First-principles data

Within PBEsol, ordered Ta0.2Nb0.8 [I4/m] is found to have an electronic density of states near the Fermi level (within about 0.2 eV) of 1.438 states/eV per atom, a G_VRH of 40.12 GPa, a VRH Young's modulus of 112.3 GPa, a single-crystal elastic constant C11 of 250.6 GPa, a single-crystal elastic constant C12 of 166.5 GPa and a single-crystal elastic constant C13 of 144.8 GPa.
Within LDA, the (110) surface of IrRhAl2 [Fm-3m] (10.5 Å film) is found to have an electronic density of states near the Fermi level (within about 0.2 eV) of 0.407 states/eV per atom.
The (110) surface of HfPd5In4 [P4/mmm] (9.4 Å film) was studied in HISS (remark: doubtful), where its electronic density of states near the Fermi level (within about 0.2 eV) equals 0.288 states/eV per atom.
A (001)-oriented surface of perovskite YRuO3 (10.2 Å film) was studied in r2SCAN, where its electronic density of states near the Fermi level (within about 0.2 eV) equals 0.227 states/eV per atom and its degree of spin polarisation around E_F equals -98.49 %.
Within r2SCAN, Ni2CuSn4 [R-3m] is found to have an electronic density of states near the Fermi level (within about 0.2 eV) of 0.320 states/eV per atom.
Within HISS, Mg4Sc3Ag [P4/mmm] is found to have an electronic density of states near the Fermi level (within about 0.2 eV) of 0.597 states/eV per atom.
A (110)-oriented surface of MgLaYAg [P4mm] (10.6 Å film) was studied in WC, where its electronic density of states near the Fermi level (within about 0.2 eV) equals 1.177 states/eV per atom.
Within rVV10, a sheet of TaMoS2Se2 [Pmc21] (4 layers) is found to have an electronic density of states near the Fermi level (within about 0.2 eV) of 0.562 states/eV per atom.
A (10-11)-oriented surface of CaPt6B2 [P6/mmm] (14.4 Å film) was studied in r2SCAN, where its electronic density of states near the Fermi level (within about 0.2 eV) equals 0.377 states/eV per atom.
Within r2SCAN, a (110)-oriented surface of Ti4Fe5Al [P4/mmm] (6.2 Å film) (remark: doubtful) is found to have an electronic density of states near the Fermi level (within about 0.2 eV) of 0.798 states/eV per atom, a degree of spin polarisation around E_F of -35.45 % and a maximum spin magnetic moment on a single atom of 2.412 μ_B.
A film with its surfaces parallel to the (10-10) planes of AuCu5 (about 12 Å thick ({11-20} on the underlying hexagonal axes), with Ni for the outermost Cu) was studied in r2SCAN, where its electronic density of states near the Fermi level (within about 0.2 eV) equals 0.572 states/eV per atom, its degree of spin polarisation around E_F equals -41.63 % and its maximum spin magnetic moment on a single atom equals 0.871 μ_B.
A (11-20)-oriented surface of Ba2NiP [R3m] (8.2 Å film) was studied in rev-vdW-DF2, where its electronic density of states near the Fermi level (within about 0.2 eV) equals 0.587 states/eV per atom.
A (010)-oriented surface of NiAgIn2 [Imm2] (4.3 Å film) was studied in r2SCAN (remark: doubtful: the cells may differ in a second way, such as a distortion that only some of them made, so their differences needn't come from the stated change), where its electronic density of states near the Fermi level (within about 0.2 eV) equals 0.643 states/eV per atom.
A 2D slab of RhNbSe2Te2 [Pm] (2 layers) was studied in HSE06+D3(BJ), where its electronic density of states near the Fermi level (within about 0.2 eV) equals 0.083 states/eV per atom.
Cr3C2 (chrome carbide) [R-3c] was studied in LDA, where its electronic density of states near the Fermi level (within about 0.2 eV) equals 1.123 states/eV per atom.
The (001) surface of ScTi3 [Cmcm] (9.3 Å film) was studied in PBEsol, where its electronic density of states near the Fermi level (within about 0.2 eV) equals 1.487 states/eV per atom.
Within mBEEF, ScAl2 [P6/mmm] is found to have an electronic density of states near the Fermi level (within about 0.2 eV) of 0.372 states/eV per atom and a Fermi velocity averaged over the Fermi surface of 5.635 10⁵ m/s.
A (100)-oriented surface of Zr8Cu [I4/mmm] (4.7 Å film) was studied in r2SCAN, where its electronic density of states near the Fermi level (within about 0.2 eV) equals 1.518 states/eV per atom.
Within r2SCAN+SOC, a (100)-oriented surface of SrZnGa2Sn [Imm2] (8.9 Å film) (remark: doubtful) is found to have an electronic density of states near the Fermi level (within about 0.2 eV) of 0.338 states/eV per atom.
BaAuO2 [R-3m] was studied in r2SCAN+D4, where its electronic density of states near the Fermi level (within about 0.2 eV) equals 1.532 states/eV per atom and its Fermi velocity averaged over the Fermi surface equals 1.502 10⁵ m/s.
NbVFe2 [P4/mmm] was studied in OFR2, where its electronic density of states near the Fermi level (within about 0.2 eV) equals 0.741 states/eV per atom, its Fermi velocity averaged over the Fermi surface equals 3.423 10⁵ m/s, its degree of spin polarisation around E_F equals -25.06 % and its maximum spin magnetic moment on a single atom equals 0.445 μ_B.
Within r2SCAN, the (10-10) surface of Au2AgZn [R-3m] (8.4 Å film) (remark: doubtful: the cells may differ in a second way, such as a distortion that only some of them made, so their differences needn't come from the stated change) is found to have an electronic density of states near the Fermi level (within about 0.2 eV) of 0.263 states/eV per atom.
Within HSE06, a film with its surfaces parallel to the (100) planes of BaAg2GaGe (about 9 Å thick (on the ordered crystal's own axes), with Au for the outermost Ag) (remark: doubtful) is found to have an electronic density of states near the Fermi level (within about 0.2 eV) of 0.413 states/eV per atom.
Within GAM, a (11-20)-oriented surface of LaCrAs2 [R-3m] (8.0 Å film) is found to have an electronic density of states near the Fermi level (within about 0.2 eV) of 0.488 states/eV per atom, a degree of spin polarisation around E_F of 31.30 % and a maximum spin magnetic moment on a single atom of 3.553 μ_B.
Within optB88-vdW, a (010)-oriented surface of CoNi5 [Cmmm] (10.4 Å film) is found to have an electronic density of states near the Fermi level (within about 0.2 eV) of 1.393 states/eV per atom, a degree of spin polarisation around E_F of -80.02 % and a maximum spin magnetic moment on a single atom of 1.663 μ_B.
A (110)-oriented surface of Y5Bi4S [I4/m] (20.4 Å film) was studied in PBEsol, where its electronic density of states near the Fermi level (within about 0.2 eV) equals 0.306 states/eV per atom.
A (010)-oriented surface of LaY2Ni4Zn2 [C2/m] (4.1 Å film) was studied in r2SCAN (remark: doubtful), where its electronic density of states near the Fermi level (within about 0.2 eV) equals 0.618 states/eV per atom.
Within PBEsol, a (010)-oriented surface of WMoGe2Si2 [Amm2] (6.9 Å film) (remark: doubtful) is found to have an electronic density of states near the Fermi level (within about 0.2 eV) of 0.690 states/eV per atom.
Within r2SCAN, the (010) surface of MgPdF4 [Cmmm] (13.3 Å film) is found to have an electronic density of states near the Fermi level (within about 0.2 eV) of 0.477 states/eV per atom.
Within LDA, PtNiAl2 [Fm-3m] is found to have an electronic density of states near the Fermi level (within about 0.2 eV) of 0.386 states/eV per atom and a Fermi velocity averaged over the Fermi surface of 8.027 10⁵ m/s.
Within PBEsol, a (0001) film of Rh2Pd3 (about 11 Å thick ({111} on the underlying cubic axes), with Ru for the outermost Rh) is found to have an electronic density of states near the Fermi level (within about 0.2 eV) of 1.495 states/eV per atom.
Within r2SCAN+SOC, Hf2Nb2CN2 [Imm2] is found to have an electronic density of states near the Fermi level (within about 0.2 eV) of 0.353 states/eV per atom.